DFT results

Compound, Symmetry, System, Functional, Remark, Result, observed
lithium copper oxide (LiCuO), I4₁/acd, -, DFT-r2SCAN, -, ε_∞ 5.27; minimum optical phonon frequency at q = 0 77 cm-1; highest Γ-point phonon frequency including LO–TO splitting 658 cm-1, -
Mn₂Si₁₃C₁₁N₄, Cmc2₁, -, DFT-r2SCAN, -, bulk modulus 215 GPa, -
barium ruthenium antimonide (BaRu₂Sb₂), I4/mmm, "double counting: fixed, bands: r2scan, kelvin: 600", r2SCAN+DMFT at 600 K with a fixed double counting, with mostly assumed scattering, paramagnetic DMFT electronic thermal conductivity at 600 K 18.0 W/m-K, -
tetragonal barium titanate, P4mm, -, "r2SCAN, of the electrons alone, at long wavelengths", -, birefringence 0.151; refractive index n 2.333, "size of the birefringence 0.073 (tetragonal, single crystal, 293 K, average of four crystals, optically negative), refractive index 2.39 (single crystal, wavelength not explicitly stated)"